Simulation summary

Cu$_2$Ir$_2$La$_3$Si$_4$ (Immm) was studied in r2SCAN, where its nearest neighbours (Cu–Si) equals 2.38 Å, its nearest neighbours (Ir–Si) equals 2.44 Å, its nearest neighbours (La–Si) equals 3.17 Å and its nearest neighbours (La–Cu) equals 3.18 Å.